With HISS, we obtain for ZnGa$_{2}$S$_{2}$Te$_{2}$ (C2) (remark: doubtful) a directionally averaged hole effective mass (harmonic mean) of 0.308 m0. Calculations on Cd$_{2}$Mg$_{2}$SSe$_{3}$ (Amm2) with LDA yield a directionally averaged hole effective mass (harmonic mean) of 0.335 m0. Calculations on ScGaN$_{2}$ (R-3m) (on the lattice of ScInN2) with PBEsol yield a directionally averaged hole effective mass (harmonic mean) of 0.589 m0. Calculations on Sc$_{5}$YN$_{6}$ (P2/m) with r²SCAN yield a directionally averaged hole effective mass (harmonic mean) of 0.350 m0, a G$_{Hill}$ of 156.1 GPa, a Young's modulus (Voigt–Reuss–Hill average) of 372.3 GPa, a Poisson's ratio (Hill) of 0.193 and an isotropic aggregate V$_{P}$ of 9.459 km/s. Calculations on Pb2Sn2HgS5 (Cm) with PBEsol (remark: doubtful) yield a directionally averaged hole effective mass (harmonic mean) of 0.232 m0. With LDA, we obtain for MgCd$_{4}$S$_{2}$Se$_{3}$ (R3m) a directionally averaged hole effective mass (harmonic mean) of 0.219 m0. Calculations on WMoS$_{2}$Se$_{2}$ (P-6m2) with rVV10 yield a directionally averaged hole effective mass (harmonic mean) of 0.801 m0, a G$_{Hill}$ of 34.93 GPa, a Young's modulus (Voigt–Reuss–Hill average) of 86.37 GPa, a C11 of 192.8 GPa and a C12 of 46.45 GPa. Calculations on Cu3Au3As2 (Fmmm) with r²SCAN (remark: doubtful) yield a directionally averaged hole effective mass (harmonic mean) of 0.518 m0. With LDA, we obtain for NaAuH$_{2}$ (R-3m) (remark: doubtful: it relaxed to a cell whose proportions differ from the given one's by over 8%) a directionally averaged hole effective mass (harmonic mean) of 0.283 m0, a G$_{Hill}$ of 7.07 GPa, a Young's modulus (Voigt–Reuss–Hill average) of 19.87 GPa, a C11 of 36.31 GPa, a C12 of 28.95 GPa and a C13 of 31.38 GPa. Calculations on SrHOI (P63mc) with r²SCAN+D3(BJ) yield a directionally averaged hole effective mass (harmonic mean) of 0.873 m0. Calculations on Ge$_{3}$SeTe$_{2}$ (C2/c) with r²SCAN (remark: doubtful: the gap is so narrow that the bands may be inverted) yield a directionally averaged hole effective mass (harmonic mean) of 0.020 m0. With TPSS, we obtain for K2TlGaSe6 (Cm) a directionally averaged hole effective mass (harmonic mean) of 0.374 m0. Calculations on Ac$_{4}$N$_{2}$Se$_{3}$ (C2/m) with AM05 (remark: doubtful) yield a directionally averaged hole effective mass (harmonic mean) of 1.287 m0. Calculations on KBeSb (P-6m2) with LDA yield a directionally averaged hole effective mass (harmonic mean) of 0.310 m0. Calculations on Ga3Al3P4As2 (P3m1) with WC yield a directionally averaged hole effective mass (harmonic mean) of 0.244 m0. Calculations on MgTiRhAl (F-43m) with PBEsol yield a directionally averaged hole effective mass (harmonic mean) of 1.035 m0, a G$_{Hill}$ of 64.37 GPa, a Young's modulus (Voigt–Reuss–Hill average) of 167.4 GPa, a C11 of 181.4 GPa and a C12 of 118.8 GPa. With HSE06, we obtain for Sr$_{2}$CaZn$_{2}$P$_{4}$ (C2/m) a directionally averaged hole effective mass (harmonic mean) of 0.352 m0 and a mixing energy relative to Sr$_{3}$Zn$_{2}$P$_{4}$ and Ca$_{3}$Zn$_{2}$P$_{4}$ in the C2/m structure of -10.63 meV/atom. Calculations on RbKZn$_{2}$P$_{2}$ (P-3m1) with r²SCAN+rVV10 yield a directionally averaged hole effective mass (harmonic mean) of 0.221 m0. Calculations on BaSrGa4O8 (F-43m) with LMBJ yield a directionally averaged hole effective mass (harmonic mean) of 2.696 m0. With PBEsol, we obtain for Al$_{3}$PAsSb (Cm) (remark: doubtful) a directionally averaged hole effective mass (harmonic mean) of 0.402 m0. With rVV10, we obtain for Mo$_{2}$S$_{2}$SeTe (Cm) a directionally averaged hole effective mass (harmonic mean) of 0.927 m0, a G$_{Hill}$ of 32.64 GPa, a Young's modulus (Voigt–Reuss–Hill average) of 80.83 GPa and a Poisson's ratio (Hill) of 0.238. Calculations on BeZn2SSe2 (Imm2) with LDA yield a directionally averaged hole effective mass (harmonic mean) of 0.317 m0. Calculations on Ra4BiP3H4 (R3m) with PBEsol yield a directionally averaged hole effective mass (harmonic mean) of 0.224 m0, a G$_{Hill}$ of 14.97 GPa, a Young's modulus (Voigt–Reuss–Hill average) of 38.33 GPa, a C11 of 55.30 GPa and a C12 of 19.80 GPa. Calculations on Rb$_{2}$AlH$_{5}$ (P4/mmm) with r²SCAN yield a directionally averaged hole effective mass (harmonic mean) of 1.025 m0. With r²SCAN, we obtain for HgZn$_{4}$S$_{5}$ (I-4) a directionally averaged hole effective mass (harmonic mean) of 0.365 m0. Calculations on BiSc$_{3}$S$_{2}$Te$_{4}$ (R3m) with rVV10 yield a directionally averaged hole effective mass (harmonic mean) of 0.271 m0. Calculations on LiZrRhPb (F-43m) with r²SCAN (remark: doubtful) yield a directionally averaged hole effective mass (harmonic mean) of 0.579 m0. Calculations on Rb$_{2}$H$_{2}$S (C2/c) with TASK (remark: doubtful) yield a directionally averaged hole effective mass (harmonic mean) of 3.712 m0. With r²SCAN, we obtain for CuAl$_{2}$S$_{3}$Br (Cm) (remark: doubtful) a directionally averaged hole effective mass (harmonic mean) of 1.573 m0. With r²SCAN-L, we obtain for AgAuZnSiSe$_{4}$ (I-4) (remark: doubtful: the gap is so narrow that the bands may be inverted) a directionally averaged hole effective mass (harmonic mean) of 0.783 m0. With LDA, we obtain for BeCu$_{2}$Br$_{4}$ (I-42m) a directionally averaged hole effective mass (harmonic mean) of 1.058 m0. With PBEsol, we obtain for Mg$_{3}$CoMn$_{6}$O$_{16}$ (P3m1) (remark: not the ground state; doubtful) a directionally averaged hole effective mass (harmonic mean) of 4.947 m0.